At the r2SCAN+rVV10 level, polar orthorhombic (Pca21) Hf0.5Zr0.5O2 with Ce on 6.25% of the cation sites (clamped to the polar phase's (001) plane at +2% biaxial strain, in its own lowest orientation, one quasi-random Hf15Zr15Ce2O64 cell) shows a Bader charge of Ce (average) of 2.42 e, a Bader charge of Hf (average) of 2.73 e, a Bader charge of Zr (average) of 2.69 e and a Bader charge of O (average) of -1.35 e.
According to r2SCAN+rVV10, Ce-doped m-ZrO2 (P21/c), 6.25 cat% Ce (Zr30Ce2O64 SQS supercell, one configuration, matched to the polar phase's (001) plane at -1% biaxial strain, own lowest-energy orientation) has a Bader charge of Ce (average) of 2.40 e, a Bader charge of Zr (average) of 2.68 e and a Bader charge of O (average) of -1.33 e.